Formula & Symmetry & Case & Functional & Remark & Result \\
\hline
Rb6Zr3S2F16 & P1 & close pair & DFT (PBEsol) & - & E_int of the pair (< 0 for attraction) -3.297 eV \\
CaAg2GeF8(010) & Cmmm & 3.8 Å slab & DFT (PBEsol) & - & ionization energy 6.33 eV \\
Cu2ZnZrSe4 & I-42m & - & HSE06 hybrid DFT & - & median photon energy hν for optical transitions 4.577 eV \\
ZrTa3C4 & Pmmm & Sc_Zr, 1 out of 4 & HSE06 hybrid DFT & doubtful: it includes the strain energy of another functional's geometry & ΔE_sub -0.08 eV \\
Cs2TaBr6 & Fm-3m & (110) surface, 3.8 Å film & rev-vdW-DF2 & doubtful: it includes the strain energy of another functional's geometry & surface energy 0.21 J m-2 \\
Au2In2BiSb & P-4m2 & Sn_In (site 1 of 2), with 12.5% tin & r²SCAN+rVV10 & - & electronic density of states near the Fermi level (within about 0.4 eV) 0.389 states/eV per atom \\
Ca2Pd3AuAs4 & P-4m2 & neutral V_As (site 2 of 3), 40-atom host supercell, chemical potentials taken from the elemental phases & DFT (PBEsol) & doubtful: it relaxed to a cell whose proportions differ from the given one's by over 8% & energy of formation 1.21 eV \\
CsAgS3 & C2/c & - & DFT-LDA & - & CBM effective mass 0.32 m_0 \\